Simulation summary

## β-Ga2O3 (space group C2/m), interstitial N, with the pure elements as reservoirs
rev-vdW-DF2 with HSE06 band edges results
remark: a lower state may be missing; not checked against measurements
defect formation energy with E_F halfway between the VBM and CBM: 4.54 eV
ground-state defect charge for E_F − E_V = E_g/2: 1 e

## the gas-phase reaction Cu(acac)2 → Cu(CH3C(O)CHCO)(acac) + CH3, acac: acetylacetonate
ωB97M-V//PBE0-D3(BJ) in PySCF results
remark: not checked against measurements
enthalpy change for the reaction at 298 K: 320.2 kJ mol⁻¹